Calculated properties

Q: What does DD-PBE0 on HSE06 geometries give for the H interstitial next to a missing As atom in GaAs (gallium arsenide) (charge -1, spin 1/2, about C1 symmetry, nucleus: As with 4 Ga at 2.44 to 2.48 Å, 2.48 Å from the atom with the most spin) (remark: this charge is never the stable one; the isotropic part lacks core polarization)?
A: The ⁷⁵As isotropic hyperfine coupling constant a_iso is 127 MHz and the ⁷⁵As anisotropic hyperfine constant b (A∥ = a + 2b) is 15.9 MHz.

Task: estimate the PBEsol on HSE06 geometries result for a substitutional P impurity at the Si site next to a substitutional As impurity at the Si site in quartz (silica) (P3221) (charge +1, spin 1/2, about C1 symmetry, nucleus: As with 4 O at 1.72 to 2.01 Å, part of the defect and with the most spin) (remark: this charge is never the stable one; the isotropic part lacks core polarization; in a test radical the isotropic part was over 25% off the all-electron value).
Answer: ⁷⁵As isotropic hyperfine coupling constant a_iso 4277 MHz and ⁷⁵As anisotropic hyperfine constant b (A∥ = a + 2b) 74.1 MHz